Task: estimate the PBEsol result for TiW2C (space group P4/nmm).
Answer: calculated band gap 0.0 eV

Q: What does HSE06 give for ScHTe (space group P63/mmc)?
A: The calculated band gap is 1.5 eV.